According to WC, Ga2AlNP2 in P3m1 (remark: doubtful: it includes the strain energy of another functional's geometry) has a formation enthalpy of -0.3 eV atom⁻¹.
According to r2SCAN, the Hf₃Se₄(010) surface in C2/m, #12 (8.9 Å thin film) has an E_surf of 0.8 J/m^2.
According to HSE06, a substitutional Sn impurity at the Ti site in a sheet of TiZrTaSe₆ (1 in every 4 substituted) (remark: doubtful: it includes the strain energy of another functional's geometry) has a ΔE_sub of 2.9 eV.
According to MS-PBEl, a neutral C-site vacancy (next to 4 Al and 2 Hf) in HfAlC₂ in P4/mmm, #123 (32-atom host supercell) has an electronic DOS in a window of about ±0.4 eV centered on the Fermi energy of 0.346 states/eV per atom.
According to r2SCAN, the Zn₆S₅Se(101̄0) surface in P31m, #157 (17.2 Å thin film) has an electron affinity (EA) of 3.4 eV.
At the PBEsol level, a substitutional Mn impurity at the Ni site in nickel nitride (Ni₃N) in P6₃22, #182 (1 in every 18 substituted) shows an electronic DOS in a window of about ±0.4 eV centered on the Fermi energy of 0.713 states/eV per atom, an electron spin polarization in an energy window around EF of -3.25 %, a net μ_spin per cell of 2.797 μB and a max. atomic spin moment ms of 2.181 μB.
At the PBEsol level, the (110) surface of BeCdO2 in I-42d (8.2 Å film) shows a VBM depth below vacuum of 6.0 eV.
At the r2SCAN level, Cu₄Mo₃WO₁₄ in P1, #1 shows an average volume per atom of 12 Å3/atom.